PBE+U gives triclinic KGdMo2O8 a cell parameter a of 5.362 Å, a b of 7.028 Å and a cell length c of 10.86 Å.
HSE06 predicts that ordered Zr0.25Ti0.75O2 (P2/m, no. 10) (biaxial ε_∥ = -2%, (010) plane) has a calculated minimum vertical band gap of 3.668 eV.
SevenNet-l3i5 (machine-learned potential) gives HgMg2O3 (Cm, no. 8) (remark: without LO-TO splitting) an ω_max(Γ) of 540 cm⁻¹.
GGA-PBEsol gives AgCu7O4 (C2/m, no. 12) (biaxial ε_∥ = +1.5%, (001) plane) a calculated minimum vertical band gap of 0.515 eV.
r²SCAN predicts that IrCu3 (Fm-3m, no. 225) has a calculated E_gap of 0.00 eV.
PBE+D3(BJ) gives BiSbSe3 (Cm) an average first-shell bond length around the Se site of 2.900 Å.
GGA-PBE predicts that RuCo4Si10 (Immm, no. 71) has a cell parameter a of 3.807 Å, a b of 5.502 Å, a cell length c of 19.05 Å, a ρ of 5.142 g cm⁻³, a ⟨d_NN⟩ of 2.330 Å and a distance from cobalt to the closest atom in its first coordination shell of 2.319 Å.
optB88-vdW predicts that TiSiO4 (Cmmm, no. 65) has an average volume per atom of 9.4 Å^3/atom.
PET-OMat-S (machine-learned potential) predicts that MnFeNi6 (P4/mmm, no. 123) has a K_0 of 170 GPa.
r²SCAN predicts that orthorhombic YCrO3 (biaxial ε_∥ = -1%, (100) plane) (remark: not the ground state) has a net spin moment of 0.60 Bohr magnetons per atom.
PBE+U predicts that Cu2ScGaO4 (P-3m1, no. 164) has a calculated minimum vertical band gap of 2.087 eV.
GGA-PBEsol gives TiPdSi2 (Pmc21, no. 26) (biaxial ε_∥ = -1.5%, (001) plane) a DOS near E_F (about ±0.2 eV) of 0.460 states/eV per atom, a total energy per atom referenced to zero strain of 4.178 meV/atom and a mean in-plane stress σ_∥ (positive = tensile) of -3.008 GPa.
GGA-PBEsol predicts that HfTi3Si8 (Amm2) (-2% biaxial strain in the (100) plane) has a longest Si bond length in the first coordination shell of 3.085 Å and an ε_zz (z normal to the (100) plane) of 1.199 %.
TPSS gives BaMnPBi (I4/mmm, no. 139) a maximum site-projected spin moment of 3.510 μ_B.
PET-OMat-S (machine-learned potential) gives TaRu3N4 (P-3m1, no. 164) a min. optical phonon freq. at Γ (imag. as negative) of -170.4 cm⁻¹.
LDA gives a 2D slab of PbHgSe2 (in-plane ε_xx = ε_yy = +1.5%) (remark: doubtful) an EA of 5.67 eV.
GGA-PBE gives NaCu7O4 (C2/m, no. 12) (+3% [010]/[001] shear strain) a total energy per atom referenced to zero strain of 0.192 meV/atom and a τ_shear of 0.173 GPa.
GGA-PBEsol predicts that rhombohedral perovskite RbGeI3 (remark: doubtful: the gap is so narrow that the bands may be inverted) has an electron band mass of 0.14 m_0.
LDA predicts that InP (P4/nmm) (remark: doubtful) has a DOS near E_F (about ±0.2 eV) of 0.276 states/eV per atom.
r²SCAN gives ordered Sc0.5Al0.5N (C2/m, no. 12) (+4.5% [010]/[100] shear strain) a calculated minimum vertical band gap of 2.188 eV.
EAM (force field) predicts that AgCu2Co (P-6m2) has an average volume per atom of 13.3 Å^3/atom.
PET-OMat-S (machine-learned potential) predicts that HfAl (P4/mmm) has an elastic constant C44 of 95.14 GPa, a Poisson's ratio ν_H in the Hill approximation of 0.285, a longitudinal acoustic velocity (polycrystalline average) of 4.385 km s⁻¹, a polycrystalline shear wave velocity of 2.404 km s⁻¹ and a θ_D from elastic constants of 300.1 K.
GGA-PBE gives Ba2ZrMnO6 (P4/mmm) (remark: doubtful) a DOS near E_F (about ±0.2 eV) of 0.241 states/eV per atom and a spin polarization ratio near the Fermi energy of 73.64 %.
PET-MAD-S 1.6 (machine-learned potential) predicts that Ta4V3C7 (R-3m, no. 166) has an elastic constant C44 of 202.2 GPa.